Computed values

- vanadium silicide VSi [Amm2, No. 38], uniaxially strained by +0.5% along [001]: DFT (PBE) lattice parameter a 3.885 Å, b-axis length 2.979 Å, length of lattice vector c 4.573 Å, density 4.959 g cm⁻³, nearest-neighbor distance averaged over all atoms 2.532 Å, smallest first-neighbour distance of silicon 2.532 Å
- BiSbSeTe2 [Imm2, No. 44]: DFT (PBE) lattice parameter a 4.444 Å, b-axis length 6.288 Å, length of lattice vector c 22.48 Å, density 7.031 g cm⁻³, nearest-neighbor distance averaged over all atoms 3.067 Å
- SnGeO4 [P321, No. 150], under 0.5 GPa pressure: r2SCAN meta-GGA lattice parameter a 5.327 Å, length of lattice vector c 9.856 Å, density 3.501 g cm⁻³, nearest-neighbor distance averaged over all atoms 1.814 Å
- Ni4GeSi3 [Pm, No. 6], uniaxially strained by +0.5% along [100]: DFT (PBE) lattice parameter a 5.276 Å, b-axis length 3.364 Å, length of lattice vector c 5.693 Å, density 6.437 g cm⁻³, nearest-neighbor distance averaged over all atoms 2.306 Å, smallest first-neighbour distance of germanium 2.357 Å
- SnSi3O8 [P2/m, No. 10], Pm ordering: r2SCAN meta-GGA lattice parameter a 4.301 Å, b-axis length 2.809 Å, length of lattice vector c 8.747 Å, density 5.201 g cm⁻³, nearest-neighbor distance averaged over all atoms 1.806 Å
- MgGeO2I2 [Pmm2, No. 25]: PBE+D3(BJ) lattice parameter a 3.512 Å, b-axis length 3.839 Å, length of lattice vector c 9.231 Å, density 5.108 g cm⁻³, nearest-neighbor distance averaged over all atoms 2.270 Å
- indium gallium antimonide In2GaSb3 [I-4m2, No. 119]: DFT-LDA lattice parameter a 4.449 Å, length of lattice vector c 18.94 Å, density 5.887 g cm⁻³, nearest-neighbor distance averaged over all atoms 2.709 Å
- strontium lead ruthenium oxide SrPbRu2O6 [I-42m, No. 121], +0.5% (110) biaxial strain: DFT (PBEsol) lattice parameter a 5.500 Å, length of lattice vector c 7.973 Å, density 8.166 g cm⁻³, nearest-neighbor distance averaged over all atoms 2.091 Å, smallest first-neighbour distance of oxygen 1.974 Å, longest O bond length in the first coordination shell 1.994 Å
- barium calcium titanium oxide BaCaTi2O6 [P4/mmm, No. 123], uniaxially strained by +0.8% along [110]: r2SCAN meta-GGA lattice parameter a 3.943 Å, length of lattice vector c 7.832 Å, density 5.034 g cm⁻³, nearest-neighbor distance averaged over all atoms 2.107 Å, smallest first-neighbour distance of barium 2.775 Å, longest Ba bond length in the first coordination shell 2.855 Å
- Si3As3N [P6_3/m, No. 176], +1.5% (0001) biaxial strain: r2SCAN meta-GGA lattice parameter a 9.394 Å, length of lattice vector c 3.785 Å, density 3.709 g cm⁻³, nearest-neighbor distance averaged over all atoms 2.018 Å, smallest first-neighbour distance of arsenic 2.364 Å, longest As bond length in the first coordination shell 2.410 Å
- defect chalcopyrite HgAl2Se4, under 2 GPa pressure: DFT (PBEsol) lattice parameter a 5.635 Å, length of lattice vector c 10.65 Å, density 5.603 g cm⁻³, nearest-neighbor distance averaged over all atoms 2.426 Å, mean distance d_avg of the 3 nearest atoms from the Se site 2.474 Å; vs experiment: HgAl2Se4 (I-4) at ambient pressure: a = 5.696 Å; HgAl2Se4 (spinel, Fd-3m): density = 6.06 g/cm³ (metastable high-pressure phase, X-ray density)
- MgCdS2 [P3m1], -1% uniaxial strain along [11-20]: DFT (PBEsol) lattice parameter a 4.080 Å, length of lattice vector c 6.595 Å, density 3.534 g cm⁻³, nearest-neighbor distance averaged over all atoms 2.466 Å, smallest first-neighbour distance of cadmium 2.511 Å, longest Cd bond length in the first coordination shell 2.525 Å
- magnesium zinc oxide MgZn2O3 [Cmc2_1, No. 36], +1.5% (001) biaxial strain: DFT (PBE) lattice parameter a 3.347 Å, b-axis length 17.29 Å, length of lattice vector c 5.186 Å, density 4.493 g cm⁻³, nearest-neighbor distance averaged over all atoms 2.007 Å, smallest first-neighbour distance of magnesium 2.000 Å
- hafnium titanium nitride HfTiN2 [P3m1, No. 156], uniaxially strained by +0.5% along [1-100]: DFT (PBEsol) lattice parameter a 3.105 Å, length of lattice vector c 14.97 Å, density 10.16 g cm⁻³, nearest-neighbor distance averaged over all atoms 2.167 Å, smallest first-neighbour distance of nitrogen 2.125 Å, longest N bond length in the first coordination shell 2.237 Å
- TaNbW2C4 [P2/m], -1% biaxial strain in the (100) plane: r2SCAN meta-GGA lattice parameter a 5.440 Å, b-axis length 3.097 Å, length of lattice vector c 5.360 Å, density 13.42 g cm⁻³, nearest-neighbor distance averaged over all atoms 2.190 Å, smallest first-neighbour distance of tungsten 2.180 Å
- tungsten molybdenum selenide WMoSe4 [P-6m2, No. 187], -1% (0001) biaxial strain: rev-vdW-DF2 lattice parameter a 3.269 Å, length of lattice vector c 13.12 Å, density 8.145 g cm⁻³, nearest-neighbor distance averaged over all atoms 2.537 Å, smallest first-neighbour distance of molybdenum 2.533 Å, longest Mo bond length in the first coordination shell 2.533 Å